Simulation summary

Crystal & Space group & Case & Theory & Remark & Result \\
\hline
Nb₂CN & P6₃/mmc, #194 & phosphorus-on-carbon substitution (P_C), 1/8 substitution & r2SCAN+SOC & - & density of electronic states g(E) within roughly 0.4 eV on either side of the Fermi level 0.400 states/eV per atom \\
W₂VSe₆ & Cm, #8 & - & vdW-DF-C09 & doubtful: it includes the strain energy of another functional's geometry & formation enthalpy -0.57 eV/atom \\
YCuP & P-6m2 & (11-20) surface, 7.8 Å film & r2SCAN & - & electron work function 3.86 eV \\
Mg₂PtPd₃ & Cmmm, #65 & - & HSE06 & - & density of electronic states g(E) within roughly 0.4 eV on either side of the Fermi level 0.311 states/eV per atom \\
Fe₃PdPtNi₂ & P-1, #2 & - & MACE-MPA-0 (machine-learned potential) & - & bulk modulus K 177 GPa \\
Ir₄RhAl₅(110) slab & P4/mmm, #123 & t_film = 4.2 Å & rMS-RPBEl & - & density of electronic states g(E) within roughly 0.2 eV on either side of the Fermi level 0.706 states/eV per atom \\
chalcopyrite magnesium silicon arsenide & I-42d, #122 & antimony-on-silicon substitution (Sb_Si), 1/16 substitution & HSE06 & doubtful: it includes the strain energy of another functional's geometry & energy of substitution 1.78 eV \\
wurtz-stannite Ag₂CdGeS₄ & - & mercury-on-cadmium substitution (Hg_Cd), 1/4 substitution & LDA & doubtful: it includes the strain energy of another functional's geometry & energy of substitution 0.76 eV \\
actinium oxide & P-3m1, #164 & nitrogen-on-oxygen substitution (N_O) (6-fold site), 1/27 substitution & HISS & - & calculated largest gap near EF 3.261 eV; calculated ε(lowest unoccupied) − ε(highest occupied) 3.261 eV; total spin moment per cell 1 μB; maximum local spin moment 0.879 μB \\
Cu2HgSnTe4 & I-42m & P substituting for Te, 1 in 16 & HSE06 & - & energy of substitution 1.11 eV \\
Ru₂Pt₃ & R-3m, #166 & gold-on-platinum substitution (Au_Pt) (next to 12 Pt), 1/21 substitution & r2SCAN & - & lattice parameter a 2.728 Å; c-axis lattice parameter 34.11 Å; mean dopant-site bond length (CN = 12) 2.809 Å; volumetric strain based on volume per atom 0.417 % \\
NbRu₂RhAl₂(110) slab & P4mm, #99 & t_film = 6.5 Å & r2SCAN & - & density of electronic states g(E) within roughly 0.2 eV on either side of the Fermi level 0.663 states/eV per atom \\
HfSn₂S₂Te₃Se & P1, #1 & - & r2SCAN+D3(BJ) & doubtful: it relaxed to a cell whose proportions differ from the given one's by over 8% & bulk modulus K 24 GPa \\
MoRu₂Al(110) slab & P4/mmm, #123 & t_film = 6.3 Å & r2SCAN+SOC & - & density of electronic states g(E) within roughly 0.2 eV on either side of the Fermi level 0.829 states/eV per atom \\
MgCu2SnTe4 & P-42m & neutral Cu vacancy, 32-atom cell & PBEsol & - & density of electronic states g(E) within roughly 0.4 eV on either side of the Fermi level 0.391 states/eV per atom \\
Mg2WMoO6 & R3 & - & PBEsol+DMFT & - & maximum dynamically screened moment of a d shell in the paramagnetic state 2.286 μB; maximum short-time (τ = 0) d-shell moment 2.615 μB \\
Mg₄Sn₃Ge₃O₁₆ & P3m1, #156 & - & B3LYP & - & calculated largest gap near EF 4.472 eV; calculated ε(lowest unoccupied) − ε(highest occupied) 4.472 eV \\
KRuO3 & R-3 & neutral Ru vacancy, 70-atom cell, from the pure elements & TM & doubtful: it includes the strain energy of another functional's geometry & formation energy 4.06 eV \\
Y2ZrN3 & I4/mmm & neutral Zr vacancy, 30-atom cell & r2SCAN & - & density of electronic states g(E) within roughly 0.4 eV on either side of the Fermi level 0.110 states/eV per atom \\
YAl₃C₃ & P6₃/mmc, #194 & - & MS-PBEl & - & calculated ε(lowest unoccupied) − ε(highest occupied) 0.096 eV \\
K₂MnH₆ & Fm-3m, #225 & - & MN15-L & - & maximum local spin moment 3.647 μB \\
HfTi₂GeO₈ & Immm, #71 & fluorine-on-oxygen substitution (F_O) (next to 1 Hf and 2 Ti), 1/32 substitution & r2SCAN & doubtful: the moment doesn't fit the electron count, so bands are partly filled on this k-mesh & total spin moment per cell 0.825 μB; maximum local spin moment 0.227 μB \\
Ga8As7Sb & Pm & neutral As-on-Ga antisite (site 4 of 8), 32-atom cell & HSE06 & - & calculated largest gap near EF 0.515 eV; calculated ε(lowest unoccupied) − ε(highest occupied) 0.515 eV \\
Zr₆MnIn₂ & P-62m, #189 & neutral vacancy on the zirconium sublattice (V_Zr) (14-fold site), calculated in a cell of 27 atoms & MS-B86bl & - & density of electronic states g(E) within roughly 0.4 eV on either side of the Fermi level 1.015 states/eV per atom \\
zirconium trisulfide & - & nanosheet & PBEsol & - & valence band maximum below the vacuum level 5.93 eV \\
YbNi₄B & P6/mmm, #191 & - & PBEsol & doubtful: the cells may be in different spin or electronic states, so their differences needn't come from the stated change & density of electronic states g(E) within roughly 0.4 eV on either side of the Fermi level 3.156 states/eV per atom \\
YBr3 & R-3 & sheet, 2 layers & rVV10 & - & calculated minimum direct band gap 3.861 eV \\
ZnIn6GeN8 & Pm & - & r2SCAN & - & lattice parameter a 6.071 Å; unit-cell parameter b 3.441 Å; c-axis lattice parameter 11.20 Å \\
NaLiBe₂P₂(11-20) slab & P-3m1, #164 & t_film = 3.6 Å & HSEsol & - & calculated energy band gap 2.59 eV \\
Ag3Zn4Al4 & P-1 & (100) surface, 14.1 Å film & PET-OMAD-S (machine-learned potential) & - & E_surf 1.11 J/m2 \\
MnIr₃Al₂ & P-3m1, #164 & - & PBEsol & - & density of electronic states g(E) within roughly 0.2 eV on either side of the Fermi level 0.361 states/eV per atom; spin polarisation near the Fermi level 86.63 %; Hill shear modulus 119.9 GPa; E_VRH 310.0 GPa; C11 431.0 GPa; C12 175.8 GPa \\
Ba₂Au₃Ga₄Ge & P-4m2, #115 & neutral germanium on the gold site (Ge_Au) (4-fold site), 30 atoms per supercell, pure elements as reference & vdW-DF-cx & doubtful: it includes the strain energy of another functional's geometry & formation energy 0.10 eV \\